Formula & Case & Method & Remark & Charge-state transition level (0/+) under the CBM [eV] & Charge-state transition level (-/0) under the CBM [eV] & Charge-state transition level (-/+) referenced to the VBM [eV] & Charge-state transition level (0/+) referenced to the VBM [eV] & Charge-state transition level (-/0) referenced to the VBM [eV] \\
\hline
N on O's site in amorphous InGaZnO4 of low density (5.53 g/cm³) & at an O site originally bonded to Ga at 1.90 Å, In at 2.25 Å, In at 2.25 Å, In at 2.32 Å & HSE06 (relaxed in HSE06) & a learned potential made the glass; not checked against measurements, and a related check on crystals missed; one site in one model & 0.66 & 0.91 & 1.82 & 1.95 & 1.69 \\